rhombohedral La3AsO6 (space group No. 148)
functional: SevenNet-l3i5 (machine-learned potential)
bulk modulus B0: 105 GPa